Calculated properties

Formula  Space group  Case  Theory  Volume [Å³/atom]
ordered SrZr0.5Ti0.5O3  Fm-3m, cubic  under biaxial strain of -1% in the (111) plane  PET-OMat-S+D3(BJ) (machine-learned potential)  12.9